GdOBr (P4/nmm): theory against experiment

### Lattice constant c
| source | value | notes |
|---|---|---|
| PBE+D3(BJ) | 7.932 Å | calculated |
| DFT-PBEsol | 6.478 Å | calculated |
| measured | 8.116 Å | - |

### Lattice constant a
| source | value | notes |
|---|---|---|
| DFT-PBEsol | 3.854 Å | calculated |
| PBE+D3(BJ) | 3.892 Å | calculated |
| measured | 3.895 Å | - |